First-principles data

Sr2PO3N (Pnma), holes / HSE06 + SOC / thermopower at 900 K for a doping level of 1e+18 cm⁻³ 746 μV K⁻¹ / thermopower at 900 K for a doping level of 1e+19 cm⁻³ 548 μV K⁻¹ / thermopower at 900 K for a doping level of 1e+20 cm⁻³ 349 μV K⁻¹ / thermopower at 900 K for a doping level of 1e+21 cm⁻³ 155 μV K⁻¹
Ga<sub>2</sub>TiO<sub>5</sub> (P2<sub>1</sub>), electrons as charge carriers / HSE06 + SOC / thermopower at 900 K for a doping level of 1e+18 cm⁻³ -739 μV K⁻¹ / thermopower at 900 K for a doping level of 1e+19 cm⁻³ -541 μV K⁻¹ / thermopower at 900 K for a doping level of 1e+20 cm⁻³ -343 μV K⁻¹ / thermopower at 900 K for a doping level of 1e+21 cm⁻³ -154 μV K⁻¹
double perovskite Ca<sub>2</sub>MgTeO<sub>6</sub>, hole transport / r2SCAN + SOC (remark: The holes are so heavy that they may hop rather than move in bands, which the calculation assumes) / thermopower at 900 K for a doping level of 1e+18 cm⁻³ 885 μV K⁻¹ / thermopower at 900 K for a doping level of 1e+19 cm⁻³ 687 μV K⁻¹ / thermopower at 900 K for a doping level of 1e+20 cm⁻³ 488 μV K⁻¹ / thermopower at 900 K for a doping level of 1e+21 cm⁻³ 291 μV K⁻¹
Li3BN2 (P21/c), holes / r2SCAN + SOC / thermopower at 900 K for a doping level of 1e+18 cm⁻³ 786 μV K⁻¹ / thermopower at 900 K for a doping level of 1e+19 cm⁻³ 588 μV K⁻¹ / thermopower at 900 K for a doping level of 1e+20 cm⁻³ 391 μV K⁻¹ / thermopower at 900 K for a doping level of 1e+21 cm⁻³ 203 μV K⁻¹
Cs2NaTbCl6 (Fm-3m), holes / HSE06 / thermopower at 900 K for a doping level of 1e+18 cm⁻³ 838 μV K⁻¹ / thermopower at 900 K for a doping level of 1e+19 cm⁻³ 640 μV K⁻¹ / thermopower at 900 K for a doping level of 1e+20 cm⁻³ 441 μV K⁻¹ / thermopower at 900 K for a doping level of 1e+21 cm⁻³ 244 μV K⁻¹
CsLi<sub>2</sub>(OH)<sub>3</sub> (P2<sub>1</sub>/m), hole transport / HSE06 + SOC (remark: The holes are so heavy that they may hop rather than move in bands, which the calculation assumes) / thermopower at 900 K for a doping level of 1e+18 cm⁻³ 882 μV K⁻¹ / thermopower at 900 K for a doping level of 1e+19 cm⁻³ 684 μV K⁻¹ / thermopower at 900 K for a doping level of 1e+20 cm⁻³ 486 μV K⁻¹ / thermopower at 900 K for a doping level of 1e+21 cm⁻³ 288 μV K⁻¹
Y2OS2 (P21/c), electrons / HSE06 + SOC / thermopower at 900 K for a doping level of 1e+18 cm⁻³ -790 μV K⁻¹ / thermopower at 900 K for a doping level of 1e+19 cm⁻³ -592 μV K⁻¹ / thermopower at 900 K for a doping level of 1e+20 cm⁻³ -393 μV K⁻¹ / thermopower at 900 K for a doping level of 1e+21 cm⁻³ -193 μV K⁻¹
LaZnSbO (P4/nmm), hole transport / r2SCAN + SOC (remark: The undoped crystal's own electrons and holes change the coefficient by 10 μV/K or more up to 10¹⁹ per cm³ at 300 K, up to 10²⁰ at 600 K and up to 10²⁰ at 900 K, and the second set's often at heavier doping and lower temperature too. Those values, of which some even have their sign reversed, hang on the gap, and on giving electrons and holes the same relaxation time. r2SCAN can close a real gap. HSE06 gives these bands a gap of 0.36 eV) / thermopower at 900 K for a doping level of 1e+18 cm⁻³ -31 μV K⁻¹ / thermopower at 900 K for a doping level of 1e+19 cm⁻³ -12 μV K⁻¹ / thermopower at 900 K for a doping level of 1e+20 cm⁻³ 132 μV K⁻¹ / thermopower at 900 K for a doping level of 1e+21 cm⁻³ 97 μV K⁻¹